When Ba<sub>4</sub>Cu<sub>2</sub>O<sub>3</sub>S<sub>3</sub> [Cm, no. 8] is calculated with r2SCAN+D4, the formation enthalpy is -1.88 eV per atom. We ran LDA on ordered ZnS<sub>0.6</sub>Se<sub>0.4</sub> [R3m, no. 160] (uniaxial strain ∥ [1-100]: -2.4%) and found that its lattice constant a is 3.766 angstrom, its cell length c is 47.21 angstrom, its crystal density is 4.907 g/cm³, its average nearest-neighbor distance is 2.321 angstrom, its shortest Se–X distance (X in the first shell) is 2.369 angstrom and its distance from Se to its farthest first-shell neighbor is 2.411 angstrom. We ran vdW-DF on Mg2CdSnS4 [Pmm2] and found that its effective mass of electrons is 0.31 m_e. We ran HSE06@PBE on N<sub>4</sub>NbO<sub>4</sub>Ta<sub>3</sub> [Cm, no. 8] (+1% biaxial strain parallel to (001)) and found that its computed direct band gap is 3.563 eV. We ran r2SCAN on Y2Sc2InGa2N7 [Imm2] (+2% biaxial strain in the (010) plane) and found that its lattice constant a is 3.272 angstrom, its unit-cell parameter b is 4.622 angstrom, its cell length c is 22.77 angstrom, its crystal density is 5.979 g/cm³, its average nearest-neighbor distance is 2.236 angstrom and its shortest In–X distance (X in the first shell) is 2.288 angstrom. When Zr5C2P3 [R-3m] is calculated with MACE-MPA-0 (machine-learned potential), the formation enthalpy is -1.12 eV per atom. We ran r2SCAN on ordered Mg<sub>0.5</sub>Zn<sub>0.5</sub>O [Pmc2<sub>1</sub>, no. 26] (remark: without LO-TO splitting) and found that its maximum zone-center phonon frequency (no LO-TO splitting) is 558 cm^-1. We ran PBE+U on NiO<sub>8</sub>RbSn<sub>3</sub> [Cm, no. 8] and found that its lattice constant a is 14.95 angstrom, its unit-cell parameter b is 3.187 angstrom, its cell length c is 10.40 angstrom and its conventional-cell β is 133.9 °. We ran PET-OMat-S (machine-learned potential) on Al<sub>2</sub>In<sub>4</sub>N<sub>3</sub>Sb<sub>3</sub> [Cm, no. 8] (remark: without LO-TO splitting) and found that its maximum zone-center phonon frequency (no LO-TO splitting) is 840 cm^-1. We ran vdW-DF-cx on BaS [F-43m] and found that its computed band gap E<sub>g</sub> is 2.88 eV. As measured, BaS (Fm-3m) has a band gap of 4.0 eV. We ran PBEsol on Al<sub>11</sub>Ga [Amm2, no. 38] ([010]–[001] shear strain: +3.38%) and found that its D(E) averaged from about 0.4 eV below to about 0.4 eV above E<sub>F</sub> is 0.386 states/eV per atom, its E(ε) − E(0) is 1.377 meV/atom and its shear stress σ<sub>s</sub> is 0.978 GPa. When ordered In<sub>0.5</sub>Ga<sub>0.5</sub>S [P4/mmm, no. 123] is calculated with SevenNet-l3i5 (machine-learned potential), the B<sub>0</sub> is 58 GPa. When CdLi<sub>2</sub>Pb [P-6m2, no. 187] is calculated with SCAN, the computed band gap E<sub>g</sub> is 0.00 eV. When Cr<sub>2</sub>Hf<sub>2</sub>N<sub>5</sub>Zr [I4/mmm, no. 139] is calculated with PET-OMat-S (machine-learned potential) (remark: without LO-TO splitting), the maximum zone-center phonon frequency (no LO-TO splitting) is 612 cm^-1. We ran vdW-DF on Ba<sub>2</sub>CaO<sub>6</sub>W [I4/m, no. 87] (-4.5% biaxial strain parallel to (110)) and found that its E(ε) − E(0) is 53.38 meV/atom and its mean in-plane stress σ<sub>∥</sub> (positive = tensile) is -13.08 GPa. When NiAs-type AsTi [P6<sub>3</sub>/mmc, no. 194] (+1.6% biaxial strain parallel to (0001)) is calculated with PBEsol, the D(E) averaged from about 0.2 eV below to about 0.2 eV above E<sub>F</sub> is 0.781 states/eV per atom, the average band velocity magnitude at E<sub>F</sub> is 3.004 10⁵ m/s, the E(ε) − E(0) is 3.232 meV/atom and the mean in-plane stress σ<sub>∥</sub> (positive = tensile) is 2.378 GPa.